Simulation summary

Q: What does rev-vdW-DF2 with HSE06 band edges give for an interstitial Ar atom in ordered Ga₀.₁₂₅Al₀.₈₇₅N (space group Cm, No. 8) (ordered structure, atoms exchanged with the bulk elements) (remark: a lower state may be missing; not checked against measurements)?
A: The formation energy with Fermi level in mid gap is 9.46 eV and the most stable charge with Fermi level in mid gap is 0.00 e.

Task: estimate the r2SCAN with HSE06 band edges result for an Ir atom occupying an Al lattice site in ordered Sc₀.₁₂₅Al₀.₈₇₅N (space group Cm, No. 8) (alloy with ordered site occupancy, 2a crystallographic site with 4 adjacent nitrogen atoms, 1.91 Å away on average, μi set to the energy per atom of each pure element) (remark: not checked against measurements).
Answer: formation energy with Fermi level in mid gap 7.05 eV and most stable charge with Fermi level in mid gap 0.00 e

Q: What does hybrid DFT (HSE06) give for a Re atom occupying a Ga lattice site in luzonite-type Ga₀.₇₅Al₀.₂₅As (ordered structure, atoms exchanged with the bulk elements) (remark: a hybrid suits this metal reservoir poorly; not checked against measurements)?
A: The formation energy with Fermi level in mid gap is 3.29 eV, the most stable charge with Fermi level in mid gap is 0.00 e, the formation energy with Fermi level at valence band top (charge +1) is 2.86 eV, the formation energy with Fermi level at valence band top (charge 0) is 3.29 eV and the formation energy with Fermi level at valence band top (charge -1) is 4.95 eV.

Task: estimate the r2SCAN+rVV10 with HSE06 band edges result for an As atom occupying a Cd lattice site in ordered Mg₀.₇₅Cd₀.₂₅Te (space group P-43m, No. 215) (ordered structure, atoms exchanged with the bulk elements) (remark: not checked against measurements).
Answer: formation energy with Fermi level in mid gap 2.44 eV and most stable charge with Fermi level in mid gap 1 e

Task: estimate the rev-vdW-DF2 with HSE06 band edges result for Co on Sb's site in rhombohedral Sb2Te3 (space group R-3m) (with the pure elements as reservoirs) (remark: an unsure finite-size correction; not checked against measurements).
Answer: formation energy with Fermi level in mid gap 0.86 eV and most stable charge with Fermi level in mid gap 0.00 e

Q: What does rev-vdW-DF2 with HSE06 band edges give for a Ru atom occupying a Pb lattice site in clausthalite (lead selenide) (μi = μi(pure element) for every species) (remark: not checked against measurements)?
A: The formation energy with Fermi level in mid gap is 2.75 eV and the most stable charge with Fermi level in mid gap is 1 e.

Q: What does r2SCAN with HSE06 band edges give for an interstitial Co atom in zircon (ZrSiO₄) (growth conditions chosen to minimise the dopant's formation energy, Co chemical potential 0 eV referenced to the element) (remark: a lower state may be missing; not checked against measurements)?
A: The formation energy with Fermi level in mid gap is 2.57 eV.

Q: What does r2SCAN with HSE06 band edges give for a Sr atom occupying an Al lattice site in ordered Ga₀.₇₅Al₀.₂₅P (space group P-43m, No. 215) (ordered structure, atoms exchanged with the bulk elements) (remark: not converged with the cell's size; not checked against measurements)?
A: The formation energy with Fermi level in mid gap is 2.12 eV and the most stable charge with Fermi level in mid gap is -1 e.

Q: What does rev-vdW-DF2 with HSE06 band edges give for an interstitial Ru atom in orthorhombic antimony sulfide (μi = μi(pure element) for every species) (remark: a lower state may be missing; not checked against measurements)?
A: The formation energy with Fermi level in mid gap is 0.93 eV and the most stable charge with Fermi level in mid gap is 2 e.

Q: What does hybrid DFT (HSE06) give for an interstitial Ag atom in normal spinel magnesium aluminate (μi = μi(pure element) for every species) (remark: a lower state may be missing; not checked against measurements)?
A: The formation energy with Fermi level in mid gap is 6.65 eV, the most stable charge with Fermi level in mid gap is 1 e, the formation energy with Fermi level at valence band top (charge +3) is 0.86 eV, the formation energy with Fermi level at valence band top (charge +2) is 1.64 eV, the formation energy with Fermi level at valence band top (charge +1) is 3.06 eV and the formation energy with Fermi level at valence band top (charge -1) is 15.94 eV.

Task: estimate the r2SCAN+rVV10 with HSE06 band edges result for a Br atom occupying a P lattice site in ordered InAs₀.₂₅P₀.₇₅ (space group P-43m, No. 215) (ordered structure, atoms exchanged with the bulk elements) (remark: not checked against measurements).
Answer: formation energy with Fermi level in mid gap -0.04 eV and most stable charge with Fermi level in mid gap 2 e

Task: estimate the r2SCAN with HSE06 band edges result for Mn on Ba's site in rhombohedral BaTiO3 (space group R3m) (with the pure elements as reservoirs) (remark: not checked against measurements).
Answer: formation energy with Fermi level in mid gap 3.61 eV and most stable charge with Fermi level in mid gap 1 e